First-principles data

According to PBEsol on r2SCAN+rVV10 geometries, a t-HfO₂ (101) slab in vacuum (P42/nmc, 6 cation layers) (both faces clean, 1 O vacancy and 2 substitutional In (Hf site, mid-film) per 45 Å² cell, (hkl) in the 3.6 × 3.6 × 5.2 Å setting) (remark: not checked against measurements; the doped film is only metastable; includes a rearrangement of a face) has a solution energy (taking up bixbyite In2O3 and giving off monoclinic HfO2) of 0.545 eV per In and a magnitude of the change on doping in the vacuum-level step of 0.23 eV.

According to HSE06 on r2SCAN geometries, an O atom (bonded to 1 In and 2 Ga; 2.72 Å from the defect) at an O vacancy holding two H (charge +2; as one H on metal and a hydroxyl; the missing O was bonded to 3 Ga; nearest metals Ga at 1.8 Å, Ga at 2.3 Å, Ga at 2.7 Å, Ga at 3.0 Å and Ga at 3.0 Å) in indium gallium oxide (amorphous, 1 In per 2 Ga) (remark: such values missed their lab check; a learned potential made the glass) has a quadrupole coupling C_Q of ¹⁷O of 4.67 MHz.

According to r2SCAN+rVV10 on r2SCAN geometries, an added Ti atom in a-SiN:H (H content 20 at.%) (+3 charge state, Fermi level at the middle of the gap, averaged over supercells using the most stable site in each) (remark: not checked against measurements; the glass is a bond-switching model) has a solution energy (against bulk Ti) of 2.20 eV and a solution energy (against a free Ti atom) of -2.67 eV.

At the optB88-vdW//rev-vdW-DF2 level, AlI adsorbed on Al-terminated Al3Ta(110) precovered with 17.2 Al per nm² (1.4 nm² cell) (remark: the same calculation in rev-vdW-DF2 missed its lab check on clean surfaces) shows an adsorption energy (negative if bound) of -1.66 eV.

According to r2SCAN, (112̄0) cleavage of Y in P6₃/mmc (split where the atomic layer spacing is 1.84 Å) (remark: a lower, probably false magnetic state was set aside) has a density of broken bonds of 33.0 per nm² and a longitudinal elastic stiffness along the plane's normal of 78 GPa.

According to r2SCAN ΔSCF on r2SCAN+rVV10 geometries, an F atom (bonded to Mo, and to Hf of the surface; accepting an H bond from O; F-Mo 2.01 Å, F-surface Hf 2.40 Å) of intact adsorbed MoF6 on hydroxylated m-HfO₂(1̄11) termination (per nm²: 2.3 terminal OH, 2.3 μ-OH, 2.3 H₂O) (at a coverage of 0.76/nm²) (remark: not checked against measurements; a bond of the surface opens) has a core-level F 1s binding-energy shift (relative to F bonded to Mo in gaseous MoF6) of -3.08 eV, an initial-state part of the F 1s shift (relative to F bonded to Mo in gaseous MoF6) of -1.75 eV and a final-state (screening) part of the F 1s shift (relative to F bonded to Mo in gaseous MoF6) of -1.33 eV.

At the ωB97M-V/SMD//B3LYP-D4 level, the oxidation of the In–P bond in the InP cluster model In(OH)₂(H₂O)-PH₂ by H₂O₂ in aqueous solution (3 extra explicit H2O, [etchant] = 1 M, multistep oxidation pathway) (remark: this method missed its lab check; includes the metal's uptake of water; the metal may hold too few waters) shows a Gibbs energy of the first intermediate relative to the separated reactants (with the bond whole and no new group other than water on the metal after the oxidant has split, 25 °C) of -322.7 kJ/mol, a Gibbs energy of the second transition state relative to the separated reactants (In-O forms, 25 °C) of -307.7 kJ/mol, a Gibbs energy of the second intermediate relative to the separated reactants (with the bond whole and a new group other than water on the metal after the oxidant has split, 25 °C) of -323.3 kJ/mol and a Gibbs energy of the third transition state relative to the separated reactants (In-O forms and 2 H transfers, 25 °C) of -284.8 kJ/mol.

At the r2SCAN+rVV10//rev-vdW-DF2 level, the surface step Al(CH₃)₃Br* → Al(CH₃)₂Br* + CH₃* on Al-terminated ZrAl₃(110) with the D0₂₃ structure (remark: this method puts whole depositions too far uphill) shows a reaction energy (each species adsorbed separately) of -0.78 eV.

At the HSE06 on r2SCAN geometries level, a Ga atom (neighbours O at 1.85, 1.85 and 1.85 Å; nearest metal Ga at 2.78 Å; 1.99 Å from the defect) with the most spin in its sphere at an O vacancy (charge +1; the missing O was bonded to 3 Ga; nearest metals Ga at 1.9 Å, Ga at 2.0 Å, Ga at 2.4 Å, Ga at 2.9 Å and In at 3.7 Å) in indium gallium oxide (amorphous, 1 In per 5 Ga) (remark: a learned potential made the glass; this form is never the stable one in HSE06) shows a net s spin on the atom (in its PAW sphere) of 0.067 electrons, a net p spin on the atom (in its PAW sphere) of 0.086 electrons and a net d spin on the atom (in its PAW sphere) of 0.009 electrons.

According to binary-encounter-Bethe (BEB) theory on G0W0 levels//ωB97X-D3(BJ), gaseous PtO2 (name: platinum dioxide) (remark: not checked against measurements) has a total electron-impact ionization cross section at 12 eV of 0.0564 Å², a total electron-impact ionization cross section at 15 eV of 0.675 Å², a total electron-impact ionization cross section at 20 eV of 2.32 Å², a total electron-impact ionization cross section at 30 eV of 4.84 Å², a total electron-impact ionization cross section at 50 eV of 7.16 Å² and a total electron-impact ionization cross section at 70 eV of 7.90 Å².

According to HSE06-D3(BJ)//r2SCAN+rVV10, the etch step (*O)SiF3 + SF4(g) → *OSF3 + SiF4(g) (SF4 breaking the last Si-O back bond; once the site has reacted with 1 HF) on α-quartz SiO2(0001) with 9.7 geminal silanols per nm² (1.44 nm² cell) (remark: not checked against measurements) has an adsorption energy before reaction (negative if bound) of -0.25 eV, a reaction energy (from the separated reactants to the separated products) of 0.50 eV, a reaction energy (from the separated reactants to the separated products, at the best site found) of -0.06 eV and a reaction energy (from the separated reactants to the adsorbed products, before desorption) of 0.51 eV.

At the r2SCAN level, diffusion of interstitial B in NbSi₂ in P6₂22 (at the highest saddle for in-plane diffusion in (001), B coordinated by 2 Si and 1 Nb, host Si displaced off lattice sites) shows a vibrational energy ħω of B in the fixed host (lower of two modes across the path) of 52 meV and a vibrational energy ħω of B in the fixed host (higher of two modes across the path) of 103 meV.

According to HSE06, interstitial N in cubic Sc2O3 in Ia-3 (remark: a lower state may be missing; this method missed its lab check on levels) has a zero phonon line (hole capture at charge -1) of 2.89 eV, a relaxation energy (hole capture at charge -1) of 1.41 eV, a mean phonon energy (hole capture at charge -1) of 87 meV, a lower bound on the Huang Rhys factor (hole capture at charge -1) of 16.2, a classical barrier to nonradiative capture (hole capture at charge -1) of 0.38 eV and an emission peak if radiative (hole capture at charge -1) of 1.47 eV.

According to HSE06 on r2SCAN geometries, an O vacancy with one H 2.4 Å away (charge 0; as H on metal; the missing O was bonded to 2 In, 1 Ga and 1 Zn; the metals nearest to the vacant site are In at 2.0 Å, In at 2.0 Å, In at 2.6 Å, In at 3.3 Å and Ga at 3.5 Å) in amorphous In-Ga-Zn oxide (In:Ga:Zn = 5:1:3) (remark: not checked against measurements; a learned potential made the glass; the structure isn't a minimum in HSE06; it may ionize in a larger cell; this form is never the stable one in HSE06) has a standard deviation of the whole ESR pattern from In, Ga and H hyperfine splittings of 338.9 mT, a standard deviation of the whole ESR pattern from In, Ga and H hyperfine splittings (without the nucleus that adds most) of 105.9 mT and a participation ratio of the spin (as a share of a cell of about 170 atoms) of 0.055.

At the ωB97M-V//r2SCAN+rVV10 level, the reaction La(PEt3)* + 3 Cl* → La vacancy + LaCl3(PEt3)(g) at a top La atom (originally bonded to 8 Cl) on LaCl₃ (101̄0) (in-plane supercell area: 1.96 nm2) (remark: not checked against measurements) shows a desorption energy of the etch product of 5.52 eV.

At the r2SCAN+rVV10 level, Ga/Lu co-doped rocksalt AlN with 16.7% Ga and 16.7% Lu on the cation sites (zero stress, one Al₃₂Ga₈Lu₈N₄₈ special quasirandom structure (SQS)) shows a mean Bader charge of Al of 2.52 e, a mean Bader charge of Lu of 1.96 e, a mean Bader charge of Ga of 1.71 e and a mean Bader charge of N of -2.29 e.